1. Si adatom on C49 HfSi₂(001) (Hf/Si-terminated), unreconstructed surface: RPBE + transition-state theory with r2SCAN vibrations (remark: the same calculation in r2SCAN missed its lab check on pure metals' adatoms; this ideal face wouldn't be stable in equilibrium) log10 of the defect's own diffusion coefficient in cm²/s at 300 °C (along [100]) -6.7
2. gaseous TaEtCl4⁺, doublet, cation of: tetrachloro(ethyl)tantalum: ωB97X-D3(BJ) zero-point energy 1.881 eV
3. nickel disilicide, {100}-microfaceted close-packed step (A step) on the (111) surface, fluorite structure, unreconstructed, terrace ending in a whole Si-Ni-Si layer, one layer high, from the vicinal (112) surface with terraces 8.8 Å wide, third lowest-energy edge termination in PBEsol at midway chemical potentials, whose least coordinated atom is Ni with 4 neighbours, with 1 fewer Si atom per period than the crystal and its terraces would have, mean over the Ni atoms with 7 neighbours within 2.80 Å: GGA-PBEsol outward displacement from the bulk site (normal to the vicinal surface) -0.04 Å, mean change in its bond lengths from the bulk -1.1 %, centre of its occupied d states (relative to the Fermi level) -3.27 eV
4. gas-phase dissociative electron attachment e⁻ + Al(SiMe3)Cl → Al(SiMe3) + Cl⁻: B2GP-PLYP-D3(BJ)//ωB97X-D3(BJ) (remark: not checked against measurements) thermochemical threshold energy at 0 K 0.52 eV
5. HfO₂(1̄11) (monoclinic, fluorinated surface, 18.3 F/nm²), reaction Hf(Me2amd)* + 3 F* → Hf vacancy + HfF3(Me2amd)(g) (Me2amd = N,N'-dimethylacetamidinate) at a top Hf atom (originally bonded to already come out onto the surface, 6.3 Å from its site, and has 6 F), restructured surface, 1.31 nm² supercell: HSE06-D3(BJ)//r2SCAN+rVV10 (remark: not checked against measurements; the surface has many rebuilt forms, and lower ones may exist; the surface is metastable, as it has a lower form) desorption energy of the etch product 2.91 eV
6. amorphous phase of Al₂SiO₅, one He atom, bottleneck in one glass cell, saddle-point geometry, ring composition 3 Al + 3 Si + 6 O, center-to-nearest-atom distance 1.71 Å in the unperturbed host, shortest contact r(He···O) = 2.24 Å: r2SCAN+rVV10 (remark: a learned potential made the glass) harmonic wavenumber of the guest with the glass held still (highest mode) 610 cm-1, harmonic wavenumber of the guest with the glass held still (2nd highest mode) 360 cm-1
7. a-SiO₂ with a surface OH coverage of 4.1 per nm², MoOF4 adsorbed on a full inhibitor layer of bis(dimethylamino)dimethylsilane (bound by SiMe2(NMe2)2 + H* → SiC4H12N* + C2H7N; 2.1 per nm²), 1.45 nm² supercell: r2SCAN+rVV10 (remark: not checked against measurements; one patch of a glass that a learned potential made; the slab has a lower form) molecular adsorption energy (negative if bound) -1.11 eV
8. the reaction Al(CH3CH(CH2)CH3)2* → Al(CH3CH(CH2)CH3)* + CH3CH(CH2)CH3* on Al-terminated γ-TiAl(110): optB88-vdW//rev-vdW-DF2 (remark: this method puts whole depositions too far uphill) reaction energy (each species adsorbed separately) -0.12 eV
9. monoclinic (P21/c) ZrO2 with Sc on 6.25% of the cation sites and compensating vacancies on 1.56% of the O sites, clamped to the polar phase's (111) plane at +2% biaxial strain, in its own lowest orientation, one quasi-random Zr30Sc2O63 cell: r2SCAN+rVV10 (remark: not checked against measurements) calculated band gap (counting any defect levels) 3.9 eV
10. F₂ adsorbed on Cl-terminated Ge(100)-(2×1) with one Cl per dimer atom, coverage 0.78 per nm², reacted: split into 2 × F (on Ge), 1 F-F bond opened: RPBE-D3//r2SCAN+rVV10 (remark: not checked against measurements; other products may be lower) reactive adsorption energy from the gas (negative if exothermic) -5.72 eV
11. CH₃CH₂CH₃ adsorbed on the Al-terminated θ-CuAl₂(001) surface: RPBE//rev-vdW-DF2 (remark: the same calculation in rev-vdW-DF2 missed its lab check) adsorption energy (negative if bound) 0.12 eV, formation energy (against CH4(g) and H2(g)) 1.72 eV
12. second transition state in the aqueous cleavage of the Si-O bond of Si(OH)3-OH by HF, 3 further explicit waters, etchant at 1 mol/L, associative path; at this point: H transfer: ωB97M-V/SMD//B3LYP-D4 Si-O Wiberg bond order (bond to the leaving group) 0.49, intrinsic atomic orbital charge on the central Si 1.92 e, intrinsic atomic orbital charge on the leaving O -0.82 e
13. low-density a-InGaZnO₄ (ρ = 5.53 g/cm³), O atom (neighbours Zn at 2.00 Å (which has 4 O), Zn at 2.04 Å (4 O), In at 2.14 Å (5 O), In at 2.20 Å (4 O); 3.53 Å from the defect) at an O vacancy holding one H (charge 0; as H on metal; the missing O was bonded to 3 In and 1 Zn; nearest metals In at 1.8 Å, Zn at 2.2 Å, In at 2.5 Å, In at 2.7 Å and In at 2.8 Å): HSE06 on r2SCAN geometries (remark: a learned potential made the glass; it may ionize in a larger cell; this form is never the stable one in HSE06) net s spin on the atom (in its PAW sphere) 0.011 electrons, net p spin on the atom (in its PAW sphere) 0.072 electrons
14. Si(110):H (1 H per top Si), etch step (*Si)(*SiH)2SiH + HF(g) + H2O(g) → (*Si)(*SiH)2SiF + H2(g) + H2O(g) (HF replacing H, with H2O as the proton's relay), 1.25 nm² surface cell: HSE06-D3(BJ)//r2SCAN+rVV10 (remark: r2SCAN+rVV10 missed its lab check on barriers) activation barrier (from the adsorbed state) 1.36 eV, transition-state energy (relative to the separated reactants) 0.71 eV, reverse barrier (from the adsorbed products) 1.82 eV
15. hydroxylated monoclinic ZrO2(-111), with 4.5 bridging OH per nm², reaction O-H* + MoCl5 → O-MoCl4* + HCl at a full inhibitor layer of bis(dimethylamino)dimethylsilane (bound by SiMe2(NMe2)2 + H* → SiC4H12N* + C2H7N; 2.3 per nm²), 1.33 nm² cell, gas at 10 Pa: transition-state theory on r2SCAN+rVV10 (remark: not checked against measurements; a structure isn't fully relaxed; from a constrained structure, not a true saddle; the reference layer relaxed to a lower form; with estimated vibrations) Arrhenius activation energy of the reaction from the adsorbed state (400 °C) 3.26 eV, log10 of the prefactor of the reaction from the adsorbed state in s⁻¹ (400 °C) 12.4, log10 of the rate constant of the reaction from the adsorbed state in s⁻¹ (400 °C) -12.0, log10 of the reaction probability per collision (400 °C) -26.4
16. Ru(dmbd)(CO) adsorbed on Ru(10-11), dmbd: 2,3-dimethylbutadiene: rev-vdW-DF2 shortest bond from adsorbate Ru to surface Ru 2.56 Å, shortest bond from adsorbate C to surface Ru 2.11 Å, shortest bond from adsorbate O to surface Ru 2.22 Å, longest Ru-C bond length within the adsorbate 2.41 Å, longest C-C bond length within the adsorbate 1.52 Å, C-O bond length within the adsorbate 1.24 Å
17. the aqueous equilibrium [Ge(H2O)4]²⁺ + Cl⁻ ⇌ [GeCl(H2O)2]⁺ + 2 H2O: r2SCAN-D4/SMD//B3LYP-D4 with no outer waters (remark: the same calculation in ωB97M-V/SMD missed its lab check; the method's mean absolute error on like measurements is 8.8 log units) log10 of the binding constant at 25 °C 15.5
18. cadmium–hafnium neutral-atom pair in isolation, lowest-energy spin-unrestricted solution found: scalar-relativistic r2SCAN expectation value of S² (2.6 Å apart) 2.19, expectation value of S² (2.8 Å apart) 2.17
19. R3m InGaZnO₄ with 11.1% of the Ga atoms replaced by Si (1.4×10²¹ cm⁻³), crystalline, Ga and Zn in distinct layers, ordered neutral dopants, lattice constants fixed at pristine r2SCAN values, SOC neglected: HSE06 on r2SCAN geometries (remark: this method missed its lab check) optical effective mass along c (undoped host with as many electrons in rigid bands) 0.534 m_e, optical effective mass perpendicular to c (undoped host with as many electrons in rigid bands) 0.424 m_e
20. (201) hafnium monosilicide surface (Pnma), outer planes as cut: Si/HfSi/Hf/Hf at depths of 0.0/0.6/1.2/1.4 Å, axes: 6.9 × 3.8 × 5.2 Å: r2SCAN+rVV10//rev-vdW-DF2 (remark: not checked against measurements) surface energy 2.6 J/m2
21. reaction RuF₃(NH₂)(g) → RuF₂(NH₂)(g) + F(g): PBE0-D3(BJ)//ωB97X-D3(BJ) (remark: not checked against measurements; a ground state's spin is unsure) bond dissociation energy at 0 K 3.58 eV
22. clean (110) surface of molybdenum, reaction MoCl5 → MoCl4* + Cl* at a full inhibitor layer of benzaldehyde (bound by benzaldehyde → C7H5O* + ½ H2; 2.0 per nm²), less one molecule per cell,, A = 1.54 nm², P = 10 Pa: transition-state theory on optB88-vdW//r2SCAN+rVV10 (remark: not checked against measurements; an upper limit; other bonds change too; with estimated vibrations) log10 of the net rate per site in s⁻¹, ignoring competing reactions (250 °C) 4.1, log10 of the net rate per site in s⁻¹, ignoring competing reactions (400 °C) 4.1, log10 of the net rate per site in s⁻¹, ignoring competing reactions (550 °C) 4.0
23. coherent epitaxial Mo film on Nb(110), film thickness 1 ML: r2SCAN+rVV10 work function 4.55 eV, shortest distance from the first layer to substrate Nb 2.63 Å, Bader charge per atom of the first layer -0.30 e, magnitude of the top layer's Hirshfeld spin moment per atom 0.00 μB, top layer's d-band centre relative to the Fermi level 0.21 eV
24. the gas-phase reaction BiF2 → BiF + F: CCSD(T)//PBE0-D3(BJ) (remark: not checked against measurements; spin-orbit coupling is treated only roughly) bond dissociation enthalpy at 298 K 355.5 kJ/mol